Computed values

According to GGA-PBEsol, ordered PbS₀.₂₅Te₀.₇₅ (No. 166) ((0001) biaxial strain, ε = +1.5%) has a volume of 31.7 Å³/atom.